Calculated properties

| compound | space group | system | theory | independent-particle optical dielectric constant from the HSE06 band structure |
|---|---|---|---|---|
| VCdCuO4 | Cmcm, orthorhombic | wavelength: 450 | HSE06 with independent particles | 4.87 |
| RuSi15C16 | Cm, monoclinic | wavelength: 450 | HSE06 with independent particles | 7.09 |